Computed values

According to r2SCAN+rVV10, orthorhombic scandium aluminum phosphide (ScAlP) (Cmme, #67) has a total magnetic moment per atom of 0.00 μ_B/atom.
At the r2SCAN+rVV10 level, the (011) surface of Cs8MoAs14S4 (C2) (remark: perhaps lowered by a distortion) shows a surface energy per unit area of 0.20 J/m^2.